MS2 run on LaRhGe3 (I4mm) finished: DOS within ~0.2 eV of EF = 0.329 states/eV per atom
DFT-PBE run on Hf₃N₂ (R3m), biaxial ε∥ = -0.75%, (0001) plane finished: DOS within ~0.2 eV of EF = 0.560 states/eV per atom, energy relative to the unstrained structure = 1.848 meV atom⁻¹, mean in-plane stress σ∥ (positive = tensile) = -2.926 GPa
DFT (LDA) run on MgCu2 (Fd-3m), at 15 GPa finished: DOS within ~0.2 eV of EF = 0.403 states/eV per atom
DFT-PBEsol run on Cu3Se2 (Cmm2), -3.6% biaxial strain in the (001) plane finished: DOS within ~0.2 eV of EF = 0.752 states/eV per atom
DFT-PBE run on fluorite-type PtGa2 (Fm-3m) finished: DOS within ~0.2 eV of EF = 0.427 states/eV per atom, average electron speed at the Fermi level = 9.727 10⁵ m/s, shear modulus (VRH average) = 19.82 GPa, Hill-averaged Young's modulus = 56.09 GPa, elastic constant C11 = 130.6 GPa, elastic constant C12 = 99.74 GPa
DFT-PBE run on MoRu₃ (P6̄m2), ε_[112̄0] = +3%, uniaxial finished: DOS within ~0.2 eV of EF = 0.981 states/eV per atom, average electron speed at the Fermi level = 4.558 10⁵ m/s, energy relative to the unstrained structure = 12.36 meV atom⁻¹, uniaxial stress (tension positive) = 9.548 GPa
DFT (LDA) run on hcp Os, biaxial ε∥ = +2%, (112̄0) plane finished: DOS within ~0.2 eV of EF = 0.615 states/eV per atom, average electron speed at the Fermi level = 7.806 10⁵ m/s, energy relative to the unstrained structure = 31.62 meV atom⁻¹, mean in-plane stress σ∥ (positive = tensile) = 17.82 GPa
WC run on h-TiAl₂, under uniaxial strain of +2.25% in the [001] direction, other dimensions fixed finished: DOS within ~0.2 eV of EF = 0.446 states/eV per atom